First-principles data

* ordered InSe0.5S0.5 (P3m1), P3m1 ordering, 33% unlike pairs: PBE+D3(BJ) ΔE relative to the P-6m2 ordered structure (33% unlike pairs) 0.012 meV/atom